When Hf<sub>3</sub>ZrC<sub>4</sub>(110) (space group P4/mmm) (6.9 Å thick film) is calculated with r²SCAN+rVV10+SOC, the vacuum work function is 3.85 eV.
We ran HSE06 on HfZrN<sub>2</sub>(11-20) (space group P6<sub>3</sub>/mmc) (6.3 Å thick film) and found that its vacuum work function is 3.29 eV.
When Y<sub>3</sub>Pt<sub>2</sub>AuZn<sub>3</sub>(10-10) (space group P-62m) (12.6 Å thick film) is calculated with HSE06, the vacuum work function is 3.35 eV.
When the (001) surface of BaIr2 (space group P4332) (8.4 Å film) is calculated with r2SCAN, the vacuum work function is 3.30 eV.
We ran AM05 on TaNb<sub>9</sub>(101) (space group P4/mmm) (9.6 Å thick film) and found that its vacuum work function is 3.13 eV.
When BaCuSnSb(001) (space group Cmcm) (12.0 Å thick film) is calculated with HSE06, the vacuum work function is 3.50 eV.
We ran PBEsol on CaMgIn(100) (space group P4/nmm) (4.4 Å thick film) and found that its vacuum work function is 3.29 eV.
We ran PBEsol on the (100) surface of NbW2Mo4 (space group I4mm) (7.9 Å film) and found that its vacuum work function is 4.10 eV.
We ran LDA on the (100) surface of TaNbSn (space group I4mm) (5.3 Å film) and found that its vacuum work function is 4.21 eV.
When Sc<sub>2</sub>BiO<sub>2</sub>(101) (space group I4/mmm) (10.5 Å thick film) is calculated with r²SCAN+D3(BJ)-ATM, the vacuum work function is 2.57 eV.
We ran PBEsol on Hf<sub>2</sub>WTiO<sub>8</sub>(010) (space group Immm) (10.0 Å thick film) and found that its vacuum work function is 4.98 eV.
We ran PBEsol on a (110) film of AuBi (about 10 Å thick) and found that its vacuum work function is 4.54 eV.
We ran PBEsol on Y<sub>3</sub>Au<sub>2</sub>Ag<sub>3</sub>(10-10) (space group P-62m) (12.8 Å thick film) and found that its vacuum work function is 3.55 eV.
We ran vdW-DF-C09 on Ta<sub>2</sub>MoCo(110) (space group P4/mmm) (6.7 Å thick film) and found that its vacuum work function is 4.34 eV.
We ran r2SCAN on the (11-20) surface of Zr2Nb2C3 (space group R-3m) (8.0 Å film) and found that its vacuum work function is 3.21 eV.
We ran HSE06 on a film with its surfaces parallel to the (100) planes of Au<sub>5</sub>Cu (≈10 Å thick, Au → Pd substitution at the outermost Au sites) and found that its vacuum work function is 4.92 eV.